## GeMg₃Se₁₆Zn₁₂ (I4̄m2)
r²SCANh results
enthalpy of formation: -0.9 eV atom⁻¹

## Be₂CaP₂ (P3̄m1), (0001) slab
r2SCAN results
surface energy per unit area: 0.7 J/m^2

## tetradymite Bi₂STe₂, (0001) slab
band alignment (HSE06, as a correction to r²SCAN+rVV10) results
lowest carrier injection barrier from InP calculated with the HSE06 hybrid functional: -0.41 eV
HSE06 valence band offset (hole barrier) from InP at the most stable surface: -0.39 eV
ΔEc relative to InP (HSE06, most stable surface): -0.41 eV

## LiVO3 (P21/c)
r²SCAN+rVV10 results
density ρ: 3.09 g/cm^3
energy relative to the most stable decomposition products: 11 meV atom⁻¹
energy of cohesion: 5.57 eV atom⁻¹
measured: LiVO3 (monoclinic, C2/c): density 3.0005 g/cm³

## K₂O₃Zn₂ (P2₁/c)
HSE06 results
calculated direct gap Eg^dir: 3.10 eV
density ρ: 4.07 g/cm^3
energy relative to the most stable decomposition products: 2 meV atom⁻¹

## SSc₂ (P4/nmm)
r2SCAN results
crystal elongation from the Wulff construction: 1
flatness of the Wulff construction: 1.56
fraction of the Wulff shape covered by the predominant {hkl} family: 53 %
surface energy weighted by Wulff facet area fractions: 0.764 J/m^2
formation energy E_f of 5 nm NPs: -1.247 eV atom⁻¹
sphericity (Wulff construction): 0.80

## Cl₄LuNa (Pbcn)
r2SCAN results
cell volume per atom: 27 Å^3/atom

## MoSeS (P-3m1)
the RPA on parting layers (on PBEsol's orbitals, with r²SCAN+rVV10's spacing and relaxation) results
RPA interlayer binding energy: 21.3 meV/Å^2

## BrCeN (P4/nmm), (001) slab
r²SCAN+rVV10 results
surface energy per unit area: 0.2 J/m^2

## Sr4Ca11MgO16 (I4/mmm)
r²SCAN0 results
enthalpy of formation: -3.1 eV atom⁻¹

## Ir₃Si₂Th (P6/mmm)
r²SCAN+rVV10 results
bulk modulus K: 241 GPa

## Mg2CdO3 (P-3m1), element: H
the filling of voids (r²SCAN) results
inserted H per f.u.: 2

## KFePO4 (P21/c)
r²SCAN+U results
shear modulus G: 21 GPa
E: 55 GPa

## O₁₆P₄RuY₃ (P1)
HSEsol results
magnetic moment: 0.0 μ_B/atom

## LiNd₄Se₅ (I4/m)
r2SCAN results
enthalpy of formation: -2.1 eV atom⁻¹

## orthorhombic copper zinc silicon sulfide
r2SCAN results
bulk modulus K: 87 GPa